HfVO4 [No. 31], neutral vanadium-on-Hf antisite defect, 24-atom cell by PBEsol+U → total magnetization of the cell 5 μ_B, largest single-site spin moment (m_max) 1.683 μ_B
Cd6Se5Te [No. 156], Cd-site Ga (site 3 of 6), 1 in 18 by GGA-PBEsol (remark: doubtful: the moment doesn't fit the electron count, so bands are partly filled on this k-mesh) → total magnetization of the cell 0.556 μ_B, largest single-site spin moment (m_max) 0.113 μ_B
delafossite copper indium oxide [No. 166], In-site Ti, 1 in 7 by GGA-PBEsol (remark: doubtful) → total magnetization of the cell 0.003 μ_B, largest single-site spin moment (m_max) 0.001 μ_B
SnGeSiN4 [No. 6], N-site C (site 8 of 8), 6.25% C by r2SCAN meta-GGA → total magnetization of the cell 1 μ_B, largest single-site spin moment (m_max) 0.458 μ_B
2H-cesium nickel trifluoride, neutral Cs monovacancy, 30-atom cell by GGA-PBEsol → total magnetization of the cell 13 μ_B, largest single-site spin moment (m_max) 1.712 μ_B
Ga4TeSeS2 [P3m1], Si substituting for Ga (site 4 of 4), 1 in 16 by PBE+D3(BJ) (remark: doubtful) → total magnetization of the cell 0.104 μ_B, largest single-site spin moment (m_max) 0.008 μ_B
Sn3Si4Ge7 [No. 119], neutral Sn monovacancy (site 2 of 2), 28-atom cell by GGA-PBE (remark: doubtful) → total magnetization of the cell 0.278 μ_B, largest single-site spin moment (m_max) 0.019 μ_B
wurtzite InSb [P63mc], Pb substituting for In, 5.56% Pb by PBEsol0 → total magnetization of the cell 3 μ_B, largest single-site spin moment (m_max) 0.085 μ_B
GaAl2As3 [No. 156], neutral As monovacancy (next to 3 Al and 1 Ga), 24-atom cell by GGA-PBE (remark: doubtful: the moment doesn't fit the electron count, so bands are partly filled on this k-mesh) → total magnetization of the cell 0.817 μ_B, largest single-site spin moment (m_max) 0.046 μ_B
Ruddlesden–Popper Sr3Ti2O7 [No. 139], Sr-site La (12-fold site), 1 in 12 by HSE06 hybrid DFT (remark: doubtful) → total magnetization of the cell 0.000 μ_B, largest single-site spin moment (m_max) 0.000 μ_B
BeZnO2 [No. 156], neutral Zn monovacancy, 36-atom cell by GGA-PBEsol (remark: doubtful: the moment doesn't fit the electron count, so bands are partly filled on this k-mesh) → total magnetization of the cell 1.853 μ_B, largest single-site spin moment (m_max) 0.346 μ_B
InGa3N4 [P3m1], neutral N vacancy (site 3 of 4), 32-atom cell by HSE06 hybrid DFT (remark: doubtful) → total magnetization of the cell 0.500 μ_B, largest single-site spin moment (m_max) 0.066 μ_B
ordered Hf0.5Ti0.5O2 [No. 31], Ti-site Sb, 1 in 4 by GGA-PBEsol → total magnetization of the cell 1 μ_B, largest single-site spin moment (m_max) 0.142 μ_B
ilmenite-type nickel titanium oxide, neutral Ni monovacancy, 40-atom cell by GGA-PBE (remark: not the ground state) → total magnetization of the cell 12 μ_B, largest single-site spin moment (m_max) 1.411 μ_B
Cs4PdPtC4 [No. 164], Pd-site Ag, 1 in 4 by GGA-PBE (remark: doubtful) → total magnetization of the cell 0.498 μ_B, largest single-site spin moment (m_max) 0.021 μ_B
Sr2HfRuO6 [I4/m], F substituting for O (6-fold site), 16.7% F by DFT-LDA → total magnetization of the cell 0.987 μ_B, largest single-site spin moment (m_max) 0.521 μ_B